Task: estimate the r2SCAN meta-GGA result for one impact of a neutral 5 eV H atom on amorphous SiO2 with 1.4 free OH per nm² (incident along the normal, aimed at a point 0.1 Å from the highest Si atom, on a line that passes 1.28 Å from O at the top and 1.96 Å from H 0.1 Å above the top, slab at 0 K, at the moment of the greatest force on the projectile) (remark: not checked against measurements; one trajectory, not a mean; a learned potential made the glass).
Answer: potential energy U, with U = 0 for the slab at rest and the projectile infinitely far away 4.40 eV

Task: estimate the r2SCAN+rVV10 on r2SCAN geometries result for one impact of a neutral 14.3 eV Xe atom on bare Pt(111) (incident at 45° from the normal, on a line that passes 0.70 Å from Pt at the top and 1.57 Å from Pt at the top, slab at 0 K, at the moment of the greatest force on the projectile) (remark: not checked against measurements; one trajectory, not a mean).
Answer: potential energy U, with U = 0 for the slab at rest and the projectile infinitely far away 7.07 eV

Q: What does RPBE on r2SCAN geometries give for one impact of a neutral 8 eV He atom on clean (100)-oriented tungsten surface (incident along the normal, on a line that passes 1.45 Å from W at the top and 1.35 Å from W 1.5 Å below the top, slab at 0 K, at the moment of the greatest force on the projectile) (remark: not checked against measurements; one trajectory, not a mean)?
A: The potential energy U, with U = 0 for the slab at rest and the projectile infinitely far away is 3.54 eV.

Task: estimate the r2SCAN+rVV10 on r2SCAN geometries result for one impact of a neutral 14 eV Ar atom on graphite(0001) (incident at 45° from the normal, on a line that passes 1.26 Å from C at the top and 0.43 Å from C at the top, slab at 0 K, at the moment of the greatest force on the projectile) (remark: not checked against measurements; one trajectory, not a mean).
Answer: potential energy U, with U = 0 for the slab at rest and the projectile infinitely far away 4.26 eV

Q: What does PBEsol on r2SCAN geometries give for one impact of a neutral 25 eV Ar atom on clean Si(100)-p(2×2) asymmetric-dimer surface after addition of 10.2 Cl/nm² (incident along the normal, on a line that passes 1.95 Å from Cl 1.1 Å below the top and 1.75 Å from Si 4.3 Å below the top, slab at 0 K, at the moment of the greatest force on the projectile) (remark: not checked against measurements; one trajectory, not a mean)?
A: The potential energy U, with U = 0 for the slab at rest and the projectile infinitely far away is 12.47 eV.

Q: What does RPBE on r2SCAN geometries give for one impact of a neutral 50 eV Ar atom on bare monoclinic HfO2(-111) (incident along the normal, aimed at a point 0.1 Å from the highest atom, which is O, on a line that passes 0.10 Å from O at the top and 1.82 Å from Hf 0.9 Å below the top, slab at 0 K, at the moment of the greatest force on the projectile) (remark: not checked against measurements; one trajectory, not a mean)?
A: The potential energy U, with U = 0 for the slab at rest and the projectile infinitely far away is 23.82 eV.

Q: What does r2SCAN meta-GGA give for one impact of a neutral 25 eV Ar atom on clean (111)-oriented copper surface (0° off normal, aimed 0.1 Å from the uppermost Cu, initial line of flight 0.10 Å from top Cu and 1.36 Å from Cu at depth 2.1 Å, T_sub = 0 K, at the time step with the largest force on the projectile) (remark: not checked against measurements; one trajectory, not a mean)?
A: The potential energy U, with U = 0 for the slab at rest and the projectile infinitely far away is 16.06 eV.

Q: What does r2SCAN+rVV10 on r2SCAN geometries give for one impact of a neutral 25 eV Ar atom on Cl-terminated Si0.5Ge0.5(100)-(2×1) (one Cl per dimer atom) (incident along the normal, on a line that passes 1.58 Å from Cl 1.9 Å above the top and 1.82 Å from Si 2.5 Å below the top, slab at 0 K, at the moment of the greatest force on the projectile) (remark: not checked against measurements; one trajectory, not a mean)?
A: The potential energy U, with U = 0 for the slab at rest and the projectile infinitely far away is 6.08 eV.

Task: estimate the r2SCAN+rVV10 on r2SCAN geometries result for one impact of a neutral 15 eV Ar atom on NH2- and NH-containing a-Si3N4 in a rearranged atomic configuration (incident along the normal, aimed at a point 0.1 Å from the highest Si atom, on a line that passes 0.60 Å from H 0.7 Å above the top and 0.66 Å from N at the top, slab at 0 K, at the moment of the greatest force on the projectile) (remark: not checked against measurements; one trajectory, not a mean; a learned potential made the glass).
Answer: potential energy U, with U = 0 for the slab at rest and the projectile infinitely far away 4.99 eV